- C₂NZr₃ in I4/mmm, no. 139: DFT (PBEsol) in-plane ρ_0 × λ (⊥ c) 13.80 10⁻¹⁶ Ω m², out-of-plane (c-axis) ρλ product 13.95 10⁻¹⁶ Ω m², isotropic Poisson ratio (VRH) 0.204, v_L (polycrystal) 8.424 km/s, S-wave velocity of the polycrystalline material 5.135 km/s, Θ_D (elastic) 729.0 K
- PdTeY₂ in R3m, no. 160: DFT (r2SCAN) in-plane ρ_0 × λ (⊥ c) 38.32 10⁻¹⁶ Ω m², out-of-plane (c-axis) ρλ product 53.62 10⁻¹⁶ Ω m²